First-principles data

crystal & symmetry & case & method & remark & result \\
\hline
hydroxylated monoclinic HfO2(001), with 7.6 bridging OH per nm² & - & surface Hf atom (bonded to 6 O, and to F of the adsorbate; 1.2 Å below the adsorbate-free surface's top heavy atom) beside intact adsorbed BF3, coverage 0.95 per nm² & r2SCAN ΔSCF on r2SCAN+rVV10 geometries & its lab check passed, but had no case like this; its calibration, in a metal, may not carry over; less sure for a transition metal in a compound & core-level Hf 4f7/2 binding energy (from the vacuum level of the adsorbate-free surface, calibrated to one measured line) 21.85 eV \\
cubic Y2O3 & Ia-3 & Hf on Y's site next to interstitial H, charge +1, spin 1/2, on the Y site with 6 O at a mean 2.28 Å, about C1 symmetry, nucleus: Hf with 6 O at 2.11 to 2.12 Å, part of the defect, 4.42 Å from the atom with the most spin & r2SCAN on HSE06 geometries & this charge is never the stable one; the isotropic part lacks core polarization & isotropic ¹⁷⁷Hf hyperfine coupling a 6.01 MHz; axial ¹⁷⁷Hf hyperfine coupling b (A∥ = a + 2b) 0.64 MHz \\
gas-phase ligand exchange between NbH$_2$Cl$_3$ and BH$_3$ to form NbH$_3$Cl$_2$ and BH$_2$Cl & - & - & collision-limit rate theory on PW6B95-D3(BJ)//ωB97X-D3(BJ) & not checked against measurements; no saddle was found, and the real rate may be far lower; the pair may be trapped as a complex & log10 of an upper bound on the rate constant in cm³ molecule⁻¹ s⁻¹ (100 °C, high-pressure limit) -13.3; log10 of an upper bound on the rate constant in cm³ molecule⁻¹ s⁻¹ (200 °C, high-pressure limit) -12.4; log10 of an upper bound on the rate constant in cm³ molecule⁻¹ s⁻¹ (300 °C, high-pressure limit) -11.7; log10 of an upper bound on the rate constant in cm³ molecule⁻¹ s⁻¹ (400 °C, high-pressure limit) -11.2 \\
a-TiO$_2$ & - & reaction Ti-O + HBr → Ti-Br + H-O of one molecule with one Ti-O bond, one typical bond, r = 1.74 Å, θ(Ti–O–Ti) = 165°, nearest neighbors of attacked Ti: 6 O, of leaving O: 2 Ti & r2SCAN+rVV10 & this method missed its lab check on reaction energies; a learned potential made the glass; other bonds change too; the search is unsure in glasses with a metal; the molecule splits at another bond first; the attacked bond doesn't fully break & free energy of reaction (each gas at 1 bar, 25 °C) 2.28 eV; free energy of reaction (each gas at 1 bar, 400 °C) 2.93 eV; free energy of reaction (each gas at 1 bar, 900 °C) 3.77 eV \\
interstitial C near the interface of Al2O3 on 4H-SiC(0001) & - & 1.7 Å into the amorphous Al2O3 from interface 2, the C face, (000-1), of 4H-SiC against Al2O3, bonded to 1 Al + 2 O at charge 0, bonded to 2 Al + 1 O at charge -4 & HSE & one site in one model; involves a charge that breaks a bond of the interface's own; the defect moves or rebonds away from this site & net spin moment (charge state -4) 0.00 μB; length of the C atom's shortest bond, to O (charge state -4) 1.288 Å; intrinsic atomic orbital (IAO) charge of the C atom (charge state -4) -0.16 e \\
single Zn atom adsorbed at an A-type, square-microfaceted step of Cu(111) & - & - & r2SCAN+rVV10 & - & energy at the step's foot relative to the terrace -0.562 eV \\
Ti(N(CH3)2)2Cl2 adsorbed on Al-terminated γ-TiAl(110) precovered with 7.3 CH3 per nm² & - & slab area 1.37 × 10⁻¹⁴ cm² per cell & rev-vdW-DF2 & this method missed its lab check on clean surfaces; the surface itself rearranges; the layer rearranges into a lower form than its reference; an adsorbed state may be short-lived; it binds differently on the clean surface & change in adsorption energy from the clean surface (positive if weaker) 1.86 eV \\
gaseous SbCl3(OMe2) & - & name: trichloro(dimethyl ether)antimony & binary-encounter-Bethe (BEB) theory on Hartree-Fock orbitals with an ωB97M-V threshold & not checked against measurements & electron energy at the peak of the ionization cross section 72 eV \\